{"compound": "BCl3 adsorbed on bare NiAl(110)", "system": "coverage 1.08 per nm², intact", "method": "rev-vdW-DF2", "minimum B-Ni distance between adsorbate B and surface Ni [Å]": 2.04}
{"compound": "bare Mo(110)", "system": "MoOCl4 adsorbed on a full inhibitor layer of trimethoxy(propyl)silane (bound by Si(nPr)(OMe)3 → SiC5H13O2* + CH2O* + ½ H2; 2.0 per nm²), 1.54 nm² cell", "method": "transition-state theory on r2SCAN+rVV10", "remark": "not checked against measurements; with estimated vibrations", "Arrhenius Ea for molecular desorption at 400 °C [eV]": 3.93, "log₁₀ of the Arrhenius prefactor for desorption of the intact molecule, in s⁻¹, at 400 °C": 17.6, "log10 of the rate coefficient for molecular desorption in s⁻¹ at 250 °C": -20.4, "log10 of the rate coefficient for molecular desorption in s⁻¹ at 400 °C": -11.9, "log10 of the rate coefficient for molecular desorption in s⁻¹ at 550 °C": -6.5}
{"compound": "amorphous HfO2 surface with an OH density of 6.7 nm⁻²", "system": "reaction [C6H6N]* + HfCp2Me2 → Me* + [C6H6N]Hf(C5H5)2Me (HfCp2Me2 = bis(cyclopentadienyl)dimethylhafnium) at a full inhibitor layer of aniline (bound by aniline + OH* → C6H6N* + H2O; 4.2 per nm²), 1.19 nm² supercell, gas pressure 10 Pa", "method": "transition-state theory on optB88-vdW//r2SCAN+rVV10", "remark": "not checked against measurements; one patch of a glass that a learned potential made; with estimated vibrations", "log10(r_net / s⁻¹) per site at 150 °C, competing reactions neglected": -21.3, "log10(r_net / s⁻¹) per site at 250 °C, competing reactions neglected": -17.7, "log10(r_net / s⁻¹) per site at 350 °C, competing reactions neglected": -15.3}
{"compound": "unsupported 6-cation-layer Hf0.5Zr0.5O2 (100) slab cleaved from the monoclinic P21/c phase", "system": "alternating Hf/Zr layers, 1 × (3 O → 2 N) substitution per face per 27 Å² cell", "method": "HSE06 on r2SCAN+rVV10 geometries", "remark": "not checked against measurements", "surface energy (mean of both faces, relative to the crystal and free NH3 and H2O at 0 K) [J m-2]": 4.38, "formation energy relative to bulk monoclinic P21/c and gas-phase NH3 and H2O at 0 K [meV per cation]": 1248.9, "formation energy from the clean slab per 2 N substituted for 3 O (NH3 consumed, H2O released, negative if exothermic) [eV]": 4.556, "vacuum-level difference ΔE_vac between the two sides (absolute value) [eV]": 0.00, "shift in bulk-based ionization potential from the bare-slab value (averaged over both surfaces) [eV]": -2.03}
{"compound": "gaseous PtI2", "system": "name: platinum diiodide", "method": "ωB97M-V//ωB97X-D3(BJ)", "remark": "the singlet is spin-contaminated, so the true gap is probably about twice this", "Eel(S = 0) − Eel(S = 1) [eV]": 0.22}
{"compound": "clean (111) facet of Cu", "system": "RuO4 adsorbed on a full inhibitor layer of hexanethiol (bound by HexSH → C6H13S* + ½ H2; 6.1 per nm²), less one molecule per cell,, lateral cell area: 1.48 nm²", "method": "optB88-vdW//r2SCAN+rVV10", "remark": "not checked against measurements", "adsorption energy for molecular (undissociated) adsorption, negative if favorable [eV]": -2.54}
{"compound": "free pair of neutral molybdenum and tin atoms", "system": "lowest potential curve found, separated-atom asymptote set to zero", "method": "scalar-relativistic LDA", "remark": "not checked against measurements", "energy relative to the separated atoms at R = 2.4 Å [eV]": -2.412}
{"compound": "P_S in free-standing monolayer 1T-HfS2", "method": "dielectric-dependent range-separated hybrid r2SCAN", "remark": "such values missed their lab check", "E(2+/+) - E_VBM [eV]": 0.48, "E_CBM - E(2+/+) [eV]": 2.57, "position of the +2/+1 defect transition level relative to E_vac [eV]": -7.01, "E(+/-) - E_VBM [eV]": 1.16, "E_CBM - E(+/-) [eV]": 1.89, "position of the +1/-1 defect transition level relative to E_vac [eV]": -6.33}
{"compound": "non-crystalline InGaZnO4", "system": "Zn atom (bonded to 4 O; 3.82 Å from the defect) at interstitial H (charge -1; as a hydroxyl; nearest metals Zn at 2.4 Å, Ga at 2.4 Å, Zn at 2.7 Å, In at 3.1 Å and In at 3.3 Å)", "method": "r²SCAN", "remark": "such values missed their lab check; a learned potential made the glass; metals trap two of the electrons, and in HSE06 such forms are almost never as stable as charge +1; includes a lasting rearrangement of the glass", "zinc-67 quadrupolar coupling C_Q [MHz]": 19.4, "quadrupolar asymmetry": 0.32}
{"compound": "cubic IrAl", "space_group": "Pm-3m", "system": "aluminum on an iridium site at an antiphase domain boundary lying on (110), R = 1/2[1-11], after in-plane sliding away from the ideal structure", "method": "r²SCAN", "remark": "not checked against measurements", "ΔE_seg (site adjacent to the fault plane, nearest position, negative = segregation favored) [eV]": -0.971}
{"compound": "silicon (100) surface in the 2×1 reconstruction with one chlorine atom bonded to each dimer atom", "system": "C atom (in C2HF3O2; bonded to 2 O and C, and to Si of the surface) of reacted CF3COOH (inserted into a surface Si-Si bond), 0.85 nm⁻² coverage", "method": "r2SCAN on r2SCAN+rVV10 geometries", "remark": "other products may be lower", "net Bader charge of the carbon atom in the ground state [e]": 0.53, "Bader charge of C with the core hole (hole charge included) [e]": -0.20, "ΔN_Bader of the adsorbate (core-hole state minus ground state, overestimates charge transfer)": 0.37}
{"compound": "cubic (zinc blende) Al0.67Sc0.33N with 8.33% cation substitution by Be and 8.33% anion substitution by O", "system": "cell and ions relaxed to zero stress, single Al28Sc16Be4N44O4 SQS cell", "method": "HSE06 on r2SCAN+rVV10 geometries", "remark": "not checked against measurements", "relative energy with respect to the wurtzite phase [meV per formula unit]": 112.9}
{"compound": "TiB2", "space_group": "P6/mmm", "system": "Al migration by the vacancy mechanism, on Ti's site, paired with a vacancy of Ti", "method": "r²SCAN", "remark": "this method missed its lab check; may not be converged with the cell's size", "Ea for diffusion at constant cv [eV]": 5.57}
{"compound": "amorphous SiO2 surface with an OH density of 4.1 nm⁻²", "system": "etch step (*O)2Si(OH)2 + H2O(g) → (*O)Si(OH)3 + *OH (H2O breaking the Si-O back bond), initial d(Si–O) = 1.60, 1.63, 1.64, 1.64 Å at one Si site, 1.45 nm² supercell", "method": "transition-state theory on r2SCAN+rVV10", "remark": "this method missed its lab check on barriers; a higher saddle may lie on the way; one patch of a glass that a learned potential made; one site of one small amorphous model; the surface is metastable, as it has a lower form", "base-10 logarithm of the forward rate per unoccupied site in s⁻¹, from the gas at 1 Torr, 25 °C": -9.3, "base-10 logarithm of the forward rate per unoccupied site in s⁻¹, from the gas at 1 Torr, 250 °C": -4.5, "base-10 logarithm of the forward rate per unoccupied site in s⁻¹, from the gas at 1 Torr, 600 °C": -1.9, "log10 of the rate constant (s⁻¹) from the adsorbed state at 25 °C": -8.7, "log10 of the rate constant (s⁻¹) from the adsorbed state at 250 °C": 0.1, "log10 of the rate constant (s⁻¹) from the adsorbed state at 600 °C": 4.8}
{"compound": "P in place of one W atom in the top plane of the W(110) surface", "method": "RPBE on rescaled rev-vdW-DF2 geometries", "remark": "the same calculation in rev-vdW-DF2 missed its lab check on pure metals", "substitution energy E_sub with PH3 gas minus 3/2 H2 as the P reservoir and solid W as the W reservoir [eV]": -0.94, "solute segregation energy (zero at the corresponding site 4.4 Å deep, negative where this site is more stable) [eV]": -2.42}
{"compound": "vapor-phase CF3CF=CHF splitting into neutral CF3CFCH and F fragments", "system": "parent molecule: (Z)-1,2,3,3,3-pentafluoropropene", "method": "ωB97M-V//ωB97X-D3(BJ)", "remark": "not checked against measurements", "BDE at 0 K [eV]": 5.27}
{"compound": "gaseous IrMeCl", "system": "name: chloro(methyl)iridium", "method": "r2SCAN-D4//ωB97X-D3(BJ)", "remark": "not checked against measurements; includes a large, rough spin-orbit shift; a ground state's spin is unsure", "AEA with rearrangement upon electron attachment [eV]": 2.49}
{"compound": "w-Al0.67Sc0.33N(0001) capacitor (Al(111) electrodes, shorted, V = 0)", "system": "8 cation planes thick, ordered alloy with zigzag chains of the rarer cation, fcc Al strained to fit the film, abrupt single-domain model, with 1/3 N removed and 1/3 O added for each outermost cation at its top interface, polarized toward the top interface", "method": "r2SCAN+rVV10", "remark": "not checked against measurements; an electrode reconstructed", "out-of-plane electric field Ez inside the film (negative if antiparallel to P) [MV/cm]": -2.8}
{"compound": "alpha-Al2O3", "space_group": "R-3c", "system": "Hf on Al's site next to interstitial H, charge -2, C1 symmetry, local vibrational mode: the 3rd highest of 3, a bend or wag of H across its bonds to Al and Hf", "method": "r²SCAN", "harm. freq. [cm⁻¹]": 1110}
{"compound": "gaseous GeMe3(OPh)", "method": "PBE0-D3(BJ)", "R(Ge-C), central atom-ligand [Å]": 1.933, "R(Ge-O), central atom-ligand [Å]": 1.813, "q_IAO of the central Ge [e]": 1.22, "QTAIM charge on the central Ge [e]": 1.82}
{"compound": "clean (0001) facet of Ru", "system": "reaction Ru(EtCp)2 → C14H17Ru* + H* (by C-H scission; Ru(EtCp)2 = bis(ethylcyclopentadienyl)ruthenium) at a full inhibitor layer of methoxytrimethylsilane (bound by SiMe3(OMe) → SiC4H11O* + ½ H2; 2.5 per nm²), lateral cell area: 1.57 nm²", "method": "r2SCAN+rVV10", "remark": "an unconfirmed saddle", "d(C–H) of the reacting pair at the TS [Å]": 1.41, "d(H–Ru) of the reacting pair at the TS [Å]": 3.44, "d(C–Ru) of the reacting pair at the TS [Å]": 2.25}
{"compound": "gas-phase reaction Zr(OMe)4 → ZrH(OMe)3 + HCHO", "method": "transition-state theory on ωB97M-V//PBE0-D3(BJ)", "remark": "not checked against measurements; the saddle lies below the separated products", "log10(k∞/s⁻¹) at 200 °C": -11.3, "log10(k∞/s⁻¹) at 300 °C": -6.8, "log10(k∞/s⁻¹) at 400 °C": -3.6}
{"compound": "B2 ruthenium aluminide", "system": "cadmium dopant on an aluminum site", "method": "GGA-PBEsol", "remark": "not checked against measurements", "relaxation volume ΔV_rel [Å³]": 5.9, "formation energy sensitivity to equibiaxial tensile strain in the (001) plane, ∂E_form/∂ε [meV/%]": -84, "formation energy change per unit tensile strain under [100] uniaxial stress [meV/%]": -28}
{"compound": "Cl–Cl pair (neutral atoms, isolated)", "system": "lowest electronic state found, unrestricted calculation", "method": "scalar-relativistic ωB97M-V", "remark": "unlike r2SCAN's", "number of spin-up minus spin-down electrons with the atoms 0.15 Å apart": 0.00, "number of spin-up minus spin-down electrons with the atoms 0.2 Å apart": 0.00, "number of spin-up minus spin-down electrons with the atoms 0.25 Å apart": 0.00, "number of spin-up minus spin-down electrons with the atoms 0.3 Å apart": 0.00}